First-principles data

HSE12 predicts that Y₆FeSb₂ (space group P6̄2m) has a DOS near EF (about ±0.2 eV) of 0.496 states/eV per atom, a spin polarization around the Fermi energy of 49.68 % and a max. atomic spin moment ms of 2.984 Bohr magnetons.